ordered Zr0.5Ti0.5O2 in Cmmm, No. 65, -1.5% uniaxial strain along [001] by PBE => energy relative to the unstrained cell 2.978 meV/atom, uniaxial stress, positive in tension -5.230 GPa
zinc-blende GaAs in F-43m, +0.75% biaxial strain in the (001) plane by GFN1-xTB (tight binding) => energy relative to the unstrained cell 0.681 meV/atom, mean in-plane stress, positive in tension 0.600 GPa
ordered GeSn1.5Si0.5N4 in Pm, No. 6, +1.5% biaxial strain in the (100) plane, other dimensions held by r²SCAN => energy relative to the unstrained cell 6.935 meV/atom, mean in-plane stress, positive in tension 5.510 GPa
Pt3SSe3Te2 in P3m1, No. 156, +1.5% biaxial strain in the (0001) plane by PBE+D3(BJ) => energy relative to the unstrained cell 4.898 meV/atom, mean in-plane stress, positive in tension 2.530 GPa
GeSn2N4 in P21/m, No. 11, -1% uniaxial strain along [001] by AM05 => energy relative to the unstrained cell 0.455 meV/atom, uniaxial stress, positive in tension -0.936 GPa
Al2Ga4SbPAs4 in C2, No. 5, +2% biaxial strain in the (001) plane by GFN1-xTB (tight binding) => energy relative to the unstrained cell 4.630 meV/atom, mean in-plane stress, positive in tension 1.525 GPa
AgZr3 in Pm-3m, No. 221, -1.5% biaxial strain in the (001) plane by MACE-MPA-0 (machine-learned potential) => energy relative to the unstrained cell 1.652 meV/atom, mean in-plane stress, positive in tension -0.874 GPa
Ca7La in P-6m2, -3% biaxial strain in the (0001) plane by SevenNet-0 (machine-learned potential) => energy relative to the unstrained cell 8.201 meV/atom, mean in-plane stress, positive in tension -1.096 GPa
wurtzite AlSb, +0.8% biaxial strain in the (0001) plane by PBEsol => energy relative to the unstrained cell 1.347 meV/atom, mean in-plane stress, positive in tension 0.935 GPa
BiSnIn4Au6 in C2/m, No. 12, -3.6% biaxial strain in the (010) plane by PBE (remark: doubtful) => energy relative to the unstrained cell 12.88 meV/atom
MoSSe in P-6m2, No. 187, -2.25% biaxial strain in the (0001) plane by PBE+D3(BJ) => energy relative to the unstrained cell 15.88 meV/atom, mean in-plane stress, positive in tension -6.148 GPa
α′-FeCo, +3% uniaxial strain along [111], other dimensions held by PET-OMat-S (machine-learned potential) => energy relative to the unstrained cell 10.27 meV/atom, uniaxial stress, positive in tension 9.160 GPa